First-principles data

Q: What does r2SCAN meta-GGA give for Mg2Pd6BAs (P-1)?
A: The mean Bader charge (Mg) is 1.60 e, the mean Bader charge (Pd) is -0.54 e, the mean Bader charge (B) is 0.27 e and the mean Bader charge (As) is -0.24 e.

Q: What does r2SCAN meta-GGA give for Al8DyFe4 (I4/mmm)?
A: The mean Bader charge (Dy) is 1.42 e, the mean Bader charge (Fe) is -1.93 e and the mean Bader charge (Al) is 0.79 e.

Q: What does r2SCAN meta-GGA give for V$_{6}$SiC$_{3}$ (P2$_{1}$/m)?
A: The mean Bader charge (V) is 1.12 e, the mean Bader charge (Si) is -1.21 e and the mean Bader charge (C) is -1.83 e.

Task: estimate the r2SCAN meta-GGA result for V6W3Mo (P21/m).
Answer: mean Bader charge (V) 0.60 e, mean Bader charge (W) -0.93 e and mean Bader charge (Mo) -0.79 e

Task: estimate the r2SCAN+U+rVV10 result for CrCl$_{3}$·6H$_{2}$O (C2/c).
Answer: mean Bader charge (Cr) 1.85 e, mean Bader charge (O) -1.25 e, mean Bader charge (H) 0.64 e and mean Bader charge (Cl) -0.69 e

Q: What does r2SCAN meta-GGA give for RhIrPd (Pmmn)?
A: The mean Bader charge (Rh) is 0.09 e, the mean Bader charge (Ir) is -0.03 e and the mean Bader charge (Pd) is -0.06 e.

Q: What does r2SCAN meta-GGA give for Mg$_{6}$RhAg$_{2}$ (P$\bar{3}$m1)?
A: The mean Bader charge (Mg) is 1.35 e, the mean Bader charge (Rh) is -2.38 e and the mean Bader charge (Ag) is -2.87 e.

Q: What does r2SCAN meta-GGA give for HfMoP (P$\bar{6}$2m)?
A: The mean Bader charge (Hf) is 1.57 e, the mean Bader charge (Mo) is -0.04 e and the mean Bader charge (P) is -1.53 e.

Q: What does r2SCAN+rVV10 give for Ag$_{2}$MgGeSe$_{4}$ (I$\bar{4}$)?
A: The mean Bader charge (Ag) is 0.34 e, the mean Bader charge (Mg) is 1.64 e, the mean Bader charge (Ge) is 1.06 e and the mean Bader charge (Se) is -0.84 e.

Task: estimate the r2SCAN+rVV10 result for C$_{14}$H$_{8}$Cl$_{2}$N$_{2}$O$_{4}$ (P$\bar{1}$).
Answer: mean Bader charge (C) 0.41 e, mean Bader charge (H) 0.24 e, mean Bader charge (O) -1.19 e, mean Bader charge (N) -1.29 e and mean Bader charge (Cl) -0.18 e

Task: estimate the r2SCAN meta-GGA result for RhCu5Au4 (P4/mmm).
Answer: mean Bader charge (Rh) -0.24 e, mean Bader charge (Cu) 0.32 e and mean Bader charge (Au) -0.34 e

Task: estimate the r2SCAN meta-GGA result for ZrNbW (Imma).
Answer: mean Bader charge (Zr) 1.35 e, mean Bader charge (Nb) -0.05 e and mean Bader charge (W) -1.30 e